Sc6Al2CN in Fm-3m, ε = +2.4% along [111], all other strain components zero
functional: DFT-r2SCAN
electron-phonon resistivity at 300 K: 23.1 micro-ohm cm

BaSr3O4 in Pm-3m, -1% isotropic strain within the (001) plane
functional: optB88-vdW
volume per atom: 18.2 A^3/atom

LaMg2Ag4 in I4/mmm, at the lattice parameters of SrMg2Ag4
functional: HSE12s
remark: doubtful
mean density of states in a window of roughly ±0.2 eV centred on EF: 0.507 states/eV per atom

CuIn3P2S2 in P-4m2
functional: DFT-r2SCAN
cell parameter a: 4.084 angstrom
length of lattice vector c: 11.25 angstrom
D_calc: 4.726 g/cc
mean NN distance: 2.458 angstrom

ZnWN2 in P6_3/mmc
functional: DFT-PBEsol
static dielectric constant: 32.8

LaLiZn2Al in Imm2
functional: HSE12s
mean density of states in a window of roughly ±0.2 eV centred on EF: 0.664 states/eV per atom

Sm2ZnGa in P4/mmm
functional: DFT-PBEsol
longitudinal acoustic velocity (polycrystalline average): 3.289 km/s
polycrystalline shear wave velocity: 1.893 km/s
Debye temperature (elastic): 217.6 K

HfZr3N4 in Pm-3m
functional: DFT-PBEsol
Hill-averaged Poisson ratio: 0.250
longitudinal acoustic velocity (polycrystalline average): 7.396 km/s
polycrystalline shear wave velocity: 4.269 km/s
Debye temperature (elastic): 621.7 K

Pb2CdS3 in P-3m1
functional: DD-r2SCANH
computed smallest valence-to-conduction band gap at the same k-point: 1.473 eV

Ag2O3 (silver sesquioxide) in Fdd2, +3% strain applied along the [001] axis
functional: DFT-HSE06
computed smallest valence-to-conduction band gap at the same k-point: 2.175 eV
strain energy Es: 1.334 meV per atom
uniaxial stress (tension positive): 1.119 GPa

Sr6GeO8 in Fm-3m
functional: DFT-PBEsol
softest optical mode frequency at q = 0 (negative if unstable): 70.93 cm-1
average κL at 300 K: 4.190 W/m·K
isotropic average of the lattice thermal conductivity tensor at 300 K in the absence of isotopic disorder: 4.199 W/m·K
mean high-frequency relative permittivity: 3.748
directionally averaged long-wavelength refractive index: 1.936
double refraction (ne − no): 0.000

Na2ZnSnSe4 in I-42m
functional: TASK
electron effective mass m*: 0.35 mₑ

K3TaSe3S in Cm
functional: DFT-PBEsol
remark: doubtful
electron effective mass m*: 2.27 mₑ

TiPtS2Se2 in P3m1, -1% strain applied along the [1-100] axis
functional: rVV10
remark: without LO-TO splitting
top zone-centre optical mode: 314 cm-1

Ti4CdAg in P4/mmm
functional: DFT-r2SCAN
(ρλ)_c: 16.88 10⁻¹⁶ Ω m²

Ca2Pd3Sb in R-3m
functional: DFT-HSE06
remark: doubtful: it includes the strain energy of another functional's geometry
ΔEf: -0.92 eV atom⁻¹

RaSrSTe in R3m, +2% strain applied along the [0001] axis
functional: DFT-HSE06
computed band gap Eg: 2.44 eV

Ga2In2TeS3Se2 in P1
functional: HISS
volume per atom: 27.0 A^3/atom

Mg2AlIn3O8 in R-3m, at the lattice parameters of Mg2AlGa3O8
functional: DFT-r2SCAN
static dielectric constant: 7.3

PtAu3 in C2/m
functional: HISS+SOC
mean density of states in a window of roughly ±0.2 eV centred on EF: 0.295 states/eV per atom
Fermi-surface average of vF: 9.348 10⁵ m/s

HfTi3CN3 in Pm-3m
functional: DFT-PBEsol
Hill-averaged Poisson ratio: 0.212
longitudinal acoustic velocity (polycrystalline average): 8.476 km/s
polycrystalline shear wave velocity: 5.125 km/s
Debye temperature (elastic): 781.8 K

MgZnHg4Se4Te2 in Cm, under 2 GPa pressure
functional: DFT-PBEsol
volume per atom: 27.9 A^3/atom

Bi2STeCl2 in P3m1
functional: PET-MAD-S 1.6+D3(BJ) (machine-learned potential)
volume per atom: 30.3 A^3/atom

Ti2PtCuAl4 in Amm2
functional: DFT-PBEsol
softest optical mode frequency at q = 0 (negative if unstable): 104.2 cm-1
electron-phonon mass enhancement parameter λ: 0.443
average distance an electron travels between collisions at 300 K: 2.957 nm

Au3Sn6BiSb2 in C2/m, +1.5% uniaxial strain along [001], other dimensions held
functional: DFT-PBEsol
softest optical mode frequency at q = 0 (negative if unstable): 32.48 cm-1

RuSn2 in I4/mcm, -1% isotropic strain within the (110) plane
functional: PBEsol+DMFT
largest persistent d-electron local moment in the paramagnet: 0.125 Bohr magnetons
largest instantaneous d-shell moment m_inst: 1.453 Bohr magnetons
mass enhancement m*/m: 1.138

MoAlB4 in P6/mmm, -1.6% strain applied along the [1-100] axis
functional: DFT-r2SCAN
volume per atom: 8.5 A^3/atom

TiCo2Al2 in I4/mmm, under 2 GPa pressure
functional: DFT-HSE06
remark: doubtful: it relaxed to a cell whose proportions differ from the given one's by over 8%
magnetic moment per atom: 0.68 μB/atom

InGa2AsSb2 in P3m1, -3.6% isotropic strain within the (0001) plane
functional: DFT-r2SCAN
cell parameter a: 4.177 angstrom
length of lattice vector c: 10.87 angstrom
D_calc: 5.789 g/cc
mean NN distance: 2.583 angstrom
minimum distance from As to its nearest neighbors: 2.526 angstrom
maximum first-shell bond length around arsenic: 2.629 angstrom

InGaB2N4 in R3m
functional: DFT-PBEsol
ΔEf: -0.23 eV atom⁻¹

Ca2CdTe3 in P-3m1
functional: DFT (LDA)
ΔEf: -1.17 eV atom⁻¹

Ga3BP4 in R3m, under 20 GPa pressure
functional: SCAN0
computed band gap Eg: 2.03 eV